Task: estimate the PET-OMat-S (machine-learned potential) result for Ta2Zr2VN5 (P-6m2).
Answer: formation energy -1.25 eV atom⁻¹

Task: estimate the rVV10 result for Al3GaN3As (Cm) (P = 8 GPa).
Answer: density of states N(E) averaged over approximately EF ± 0.2 eV 0.075 states/eV per atom

Q: What does HSE06 give for Ag2AcBSe3S (P1) (remark: doubtful)?
A: The alloy formation enthalpy from the I222 parent compounds AcAg2BS4 and AcAg2BSe4 is 3.402 meV per atom.

Task: estimate the HSE06 result for WVNb (P-3m1).
Answer: density of states N(E) averaged over approximately EF ± 0.4 eV 0.838 states/eV per atom, highest Γ-point phonon frequency of the simulation cell 288.3 cm^-1 and alloy formation enthalpy from the P-3m1 parent compounds V2W and Nb2W 34.84 meV per atom

Task: estimate the GLLB-SC result for Al2ScN3 (P3m1) (P = 12 GPa).
Answer: computed band-gap energy 5.41 eV

Q: What does HSE06 give for LaSr2AgSe4 (P2/m)?
A: The computed band-gap energy is 1.80 eV.

Task: estimate the HSE06 result for ZnCs2Cl4 (I4/mmm).
Answer: crystallographic density Dx 3.519 g/cc, mean nearest-neighbour distance 2.759 Å, unit-cell parameter a 5.179 Å, lattice parameter c 16.64 Å and average distance from the Cs site to its 9 nearest neighbors 3.580 Å
Experimentally, ZnCs2Cl4 (Pnma) has a density of 3.329 g/cm³ (pycnometry).

Task: estimate the optB88-vdW result for WNbTa4 (C2/m) (remark: doubtful: it includes the strain energy of another functional's geometry).
Answer: alloy formation enthalpy from the C2/m parent compounds Ta5W and Nb5W -7.260 meV per atom